* gas-phase reaction GaCl2(NHtBu) → GaCl2(NH2) + Me2C=CH2: transition-state theory on ωB97M(2)//PBE0-D3(BJ) (remark: not checked against measurements) log10 of the first-order rate coefficient at the high-pressure limit, in s⁻¹, at 200 °C -19.2, log10 of the first-order rate coefficient at the high-pressure limit, in s⁻¹, at 300 °C -13.4, log10 of the first-order rate coefficient at the high-pressure limit, in s⁻¹, at 400 °C -9.4
* antipolar orthorhombic (Pbca) ZrO2 with Mg on 3.12% of the cation sites and compensating vacancies on 1.56% of the O sites, clamped to the polar phase's (001) plane at -1% biaxial strain, in its own lowest orientation, one quasi-random Zr31MgO63 cell: DFT-PBEsol (remark: not checked against measurements) calculated VBM–CBM gap (counting any defect levels) 3.64 eV
* a-In-Ga-O (cation ratio In:Ga = 1:1), O atom (bonded to 2 In and 1 Ga; 2.26 Å from the defect) at interstitial H (charge -1; as a hydroxyl; nearest metals Ga at 2.4 Å, In at 2.6 Å, Ga at 2.9 Å, Ga at 3.0 Å and Ga at 3.1 Å): LAK on r²SCAN geometries (remark: such values missed their lab check; a learned potential made the glass; metals trap two of the electrons, and in HSE06 such forms are almost never as stable as charge +1; includes a lasting rearrangement of the glass) ¹⁷O quadrupole coupling C_Q (eQV_zz/h) 4.23 MHz
* adsorbate-free Al (111) facet, Cl atom (in Cl3Si; bonded to Si; one of 2 alike) of reacted SiCl4 (split into Cl3Si (on Al) and Cl (on Al)), coverage 0.91 per nm²: r²SCAN ΔSCF on r²SCAN+rVV10 geometries (remark: not checked against measurements; other products may be lower) Cl 2p3/2 BE shift (after adding the work function of the surface without adsorbates, reference: Cl attached to Si in SiCl$_4$ vapor) -3.29 eV, Cl 2p3/2 binding-energy shift excluding final-state relaxation, relative to Cl bound to Si in gaseous SiCl$_4$ and aligned to the vacuum level by adding the adsorbate-free work function -1.06 eV, electronic relaxation part of the work-function-corrected chlorine 2p3/2 XPS shift vs. Cl attached to Si in SiCl$_4$ vapour (Φ of the adsorbate-free surface added) -2.23 eV
* amorphous In-Ga-Zn oxide (In:Ga:Zn = 1:1:4), O atom (bonded to 2 Ga and 1 Zn at 1.83 to 1.96 Å), defect-free, quenched sample 2: HSE06 on r²SCAN geometries (remark: such values missed their lab check; a learned potential made the glass) ¹⁷O quadrupole coupling C_Q (eQV_zz/h) 4.99 MHz
* WC in P$\bar{6}$m2, O$_{i}$ defect, under 1 bar of O2, if no compound forms: r²SCAN+rVV10 on rescaled r²SCAN geometries (remark: not checked against measurements) log10 of the oxygen solubility (atoms per host atom) at 100 °C -32.1, log10 of the oxygen solubility (atoms per host atom) at 400 °C -20.2, log10 of the oxygen solubility (atoms per host atom) at 800 °C -14.7
* gas-phase dissociative electron attachment e⁻ + ZrCl2(NEt2) → ZrCl(NEt2) + Cl⁻: r²SCAN-D4//ωB97X-D3(BJ) (remark: not checked against measurements; a ground state's spin is unsure) thermodynamic threshold (T = 0 K) 1.81 eV
* an O vacancy with added 2 H near the interface of amorphous Al2O3 on amorphous InGa3Zn2O8, 1.1 Å into the amorphous InGa3Zn2O8 from interface 1: DFT-r2SCAN (remark: one site in one model; the glass itself may hold the carrier; the passivant doesn't stay bonded at the defect; includes a wider rearrangement of the stack; the same calculation in HSE06 missed its lab check) thermodynamic transition level ε(+4/+2) relative to the valence band maximum of amorphous InGa$_3$Zn$_2$O$_8$ 1.44 eV
* a-InGaZnO$_4$ obtained at a quenching rate of 270 K ps⁻¹, O atom (neighbours Zn at 1.84 Å (which has 3 O), Zn at 1.94 Å (5 O), In at 2.03 Å (6 O)), defect-free, quenched sample 3, 1 eV broadening, energy scale calibrated to ZnO's measured peak: r²SCAN with a full core hole (remark: such values missed their lab check; a learned potential made the glass) O K-edge onset energy (σ = 0.25 Mb) 531.47 eV, O K-edge absorption centroid position in the 528–548 eV window 538.62 eV, X-ray absorption peak energy E$_p$ (O K edge, 1st of 3 peaks) 533.7 eV, photon energy of O K-edge absorption peak 2 of 3 537.6 eV, energy of the 3rd of 3 absorption maxima at the oxygen K edge 541.0 eV
* F in place of one Si atom 3.1 Å below the Si-terminated C54-TiSi2(111) surface, axes a < b < c: r²SCAN+rVV10 on rescaled rev-vdW-DF2 geometries (remark: the same calculation in rev-vdW-DF2 missed its lab check on pure metals; the clean surface is partly reconstructed) substitution energy of F for Si (F referenced to gas-phase HF minus ½ H$_2$, Si to solid Si) 1.34 eV, segregation energy relative to the equivalent site 4.4 Å below the surface (negative if this site is favored) -0.51 eV
* a-In–Ga–Zn–O with cation ratio In:Ga:Zn = 2:1:2, O atom (bonded to 3 In and 1 Ga at 1.97 to 2.60 Å), defect-free, quenched sample 3: LAK on r²SCAN geometries (remark: such values missed their lab check; a learned potential made the glass) ¹⁷O quadrupole coupling C_Q (eQV_zz/h) 3.52 MHz
* gaseous MoO2Cl2(NH3): PBE0-D3(BJ) permanent electric dipole moment 5.29 D, E$_{HOMO}$ -8.72 eV, calculated HOMO-LUMO separation 5.40 eV, zero point energy 128.3 kJ mol⁻¹, standard molar entropy at 298 K 389 J/(mol K), wavenumber of the strongest IR-active mode in the harmonic approximation 1009 1/cm
* dissociative ionization of gaseous CF$_3$CH=CHCF$_3$ to CF$_3$CHCHCF$_2$⁺ + F + 2e⁻ by electron impact, parent molecule: (E)-1,1,1,4,4,4-hexafluoro-2-butene: B2GP-PLYP-D3(BJ)//ωB97X-D3(BJ) (remark: this method's mean absolute error is over its lab check's limit) thermodynamic threshold (T = 0 K) 12.94 eV
* a-SiO$_2$ (4.1 Si-CH$_3$/nm²), etch step (*O)3Si(CH3) + HF(g) + HF(g) → (*O)3SiF + CH4(g) + HF(g) (HF replacing CH3, with a second HF as the proton's relay), at the Si that starts bonded to O at 1.61, O at 1.64, O at 1.66 and C at 1.84 Å, whose 1.84 Å bond breaks, 1.45 nm² cell: r²SCAN+rVV10 (remark: this method missed its lab check on barriers; a higher saddle may lie on the way; may include the release of crowding strain; one patch of a glass that a learned potential made; one site of one small amorphous model) reaction barrier measured from the adsorbed initial state 2.34 eV, saddle-point energy relative to the separated-reactant asymptote 1.35 eV, energy barrier for the back reaction from the adsorbed product complex 3.58 eV
* a-HfO$_2$ with a surface OH coverage of 6.7 per nm², reaction [C4H9O3P]H* + Hf(NMe2)4 → [C4H9O3P]Hf(NMe2)3* + HNMe2 (Hf(NMe2)4 = tetrakis(dimethylamido)hafnium) at a full inhibitor layer of butylphosphonic acid (bound by BuPO3H2 + OH* → PC4H10O3* + H2O; 3.3 per nm²), less one molecule per cell,, 1.19 nm² cell, gas at 10 Pa: transition-state theory on ωB97M-V//r²SCAN+rVV10 (remark: not checked against measurements; from a constrained structure, not a true saddle; one patch of a glass that a learned potential made; the top may be a constrained point on the way into the layer; the true top may be higher; with estimated vibrations) log10 of the first-order rate constant for reaction of the adsorbed species, in s⁻¹, at 250 °C 4.2
* zinc-blende GaAs, Cd$_{Ga}$ defect, charge -1, no free-carrier scattering, 1e20 defects/cm³: r²SCAN + T-matrix and Boltzmann transport (remark: this method missed its lab check on dopants that give free carriers; the defect's scattering is probably a little low) mean phonon-defect scattering rate τ⁻¹ at 0.5 THz from the force-constant perturbation V$_K$ alone 0.012 ns⁻¹, mean phonon-defect scattering rate τ⁻¹ at 1 THz from the force-constant perturbation V$_K$ alone 0.26 ns⁻¹, mean phonon-defect scattering rate τ⁻¹ at 1.5 THz from the force-constant perturbation V$_K$ alone 4.6 ns⁻¹, mean phonon-defect scattering rate τ⁻¹ at 2 THz from the force-constant perturbation V$_K$ alone 67 ns⁻¹, mean phonon-defect scattering rate τ⁻¹ at 3 THz from the force-constant perturbation V$_K$ alone 33 ns⁻¹, mean phonon-defect scattering rate τ⁻¹ at 4 THz from the force-constant perturbation V$_K$ alone 1.0 ns⁻¹
* beta-Si$_3$N$_4$, Ti$_{i}$ defect, net spin 2 μB at charge 0 and 1 μB at charge -1, in a metastable form at charge -1: DFT-HSE06 (remark: one charge is never the lowest (negative U); such values missed their lab check) luminescence band width at 0 K for capture of a hole by the defect with charge -1 0.51 eV
* Si(111) with one H bonded to every outermost Si atom, etch step (*Si)SiCl3 → *SiCl + SiCl2(g) (SiCl2 leaving), 1.15 nm² cell: r²SCAN+rVV10 (remark: this method missed its lab check on barriers) E$_{act}$ 1.92 eV, energy barrier of the back reaction from the adsorbed products 0.20 eV, E$_a$,overall (largest rise from any state to a later one, incl. desorption) 2.00 eV
* B19 WIr: DFT-PBEsol (remark: not checked against measurements) areal ballistic conductance for transport normal to the (001) plane 0.809 ×10¹⁵ S/m², areal ballistic conductance for transport normal to the (100) plane 1.03 ×10¹⁵ S/m², areal ballistic conductance for transport normal to the (010) plane 1.02 ×10¹⁵ S/m², areal ballistic conductance for transport normal to the (110) plane 1.08 ×10¹⁵ S/m², areal ballistic conductance for transport normal to the (101) plane 0.978 ×10¹⁵ S/m², areal ballistic conductance for transport normal to the (011) plane 1.01 ×10¹⁵ S/m²
* the reaction NH3* → NH2* + H* on Mo(110) precovered with 7.1 CO per nm², 1.12 nm² cell: optB88-vdW//rev-vdW-DF2 (remark: the same calculation in rev-vdW-DF2 missed its lab check on clean surfaces' barriers; the layer rearranges into a higher form than its reference, and a lower one may exist) intrinsic activation energy of the surface step, from the adsorbed reactant 1.16 eV, reverse barrier height, E$_b$,rev, from products at infinite separation on the surface 1.54 eV, change in transition-state energy from the clean surface, with both energies relative to the gas -0.08 eV
* clean Ge(001)-(2×1) surface, reaction PH3(g) → PH2* + H* (dissociative adsorption) at the two atoms of one dimer (bare Ge and bare Ge), 2.56 nm² cell: r²SCAN+rVV10 zero-point correction to E$_a$ from the adsorbed state -0.11 eV, ΔZPE of the transition state relative to the separated reactants -0.02 eV, change in zero-point energy on adsorption, before reaction 0.08 eV, ZPE(product) − ZPE(separated reactants) 0.04 eV
* electron-impact ion-pair formation from gas-phase InF(OH)$_2$ giving In(OH)$_2$⁺ and F⁻: B2GP-PLYP-D3(BJ)//ωB97X-D3(BJ) (remark: not checked against measurements) thermodynamic threshold (T = 0 K) 8.89 eV
* elementary step Pt(CO)* → Pt* + CO* on the Si termination of PtSi(011) (cell with b < a < c): rev-vdW-DF2 Pt-C bond length in the transition state (breaking bond) 2.82 Å, magnitude of the TS imaginary frequency with the slab atoms held fixed 52 1/cm, q$_{ads}$(TS), net Bader charge -1.20 e, E$_{ZPE}$(TS) − E$_{ZPE}$(IS) -0.04 eV
* α-GaN, N$_{i}$ defect, charge 0, spin 1/2, about Cs symmetry, nucleus: Ga with 4 N at 1.92 to 1.95 Å, 4.56 Å from the atom with the most spin, mean of 2 alike: r²SCAN on HSE06 geometries (remark: the isotropic part lacks core polarization; in a test radical the isotropic part was over 25% off the all-electron value) gallium-69 contact hyperfine constant 10.3 MHz, axial hyperfine coupling constant b of ⁶⁹Ga (with A∥ = a + 2b) 1.26 MHz